Task: estimate the PBEsol ΔSCF on r2SCAN+rVV10 geometries result for a surface Hf atom (bonded to 4 O, and to O of the adsorbate; 0.8 Å below the adsorbate-free surface's top heavy atom) beside intact adsorbed acetic acid on clean m-HfO₂(001) (adsorbate coverage of 0.95 per nm²) (remark: its lab check passed, but had no case like this; the surface is metastable, as it has a lower form; at best metastable, as a reacted form is lower; a bond of the surface opens; less sure for a transition metal in a compound).
Answer: Hf 4f7/2 binding energy shift relative to the substrate peak -0.14 eV